Q: What does r²SCAN give for Cs2Li2GeO4 [P-1]?
A: The Fröhlich coupling constant α for electrons is 3.11, the E$_b$ (electron polaron) is 118 meV, the polaron effective mass m*$_p$ (electron) is 0.82 mₑ, the hole Fröhlich coupling constant is 10.6 and the average LO phonon energy is 36 meV.

Q: What does r2SCAN+rVV10 and r2SCAN give for BaYAgSe2S [Cmcm]?
A: The Fröhlich coupling constant α for electrons is 1.61, the E$_b$ (electron polaron) is 43 meV, the polaron effective mass m*$_p$ (electron) is 0.83 mₑ, the hole Fröhlich coupling constant is 1.55, the E$_{bind}$ of the hole polaron is 41 meV and the polaron-renormalised hole mass is 0.71 mₑ.